DFT results

Q: What does PBEsol ΔSCF on r2SCAN+rVV10 geometries give for a surface Zr atom (bonded to 6 O, and to O of the adsorbate; 1.1 Å below the adsorbate-free surface's top heavy atom) beside the adsorbed product of the step O-H* + Ti(OiPr)4 → O-Ti(OiPr)3* + iPrOH on hydroxylated (001) face of monoclinic-phase ZrO2 bearing 7.5 bridging OH groups per square nanometer (coverage 0.93 per nm²) (remark: its lab check passed, but had no case like this; the product may have lower forms; less sure for a transition metal in a compound)?
A: The Zr 3d5/2 CLS relative to the substrate component is -0.12 eV.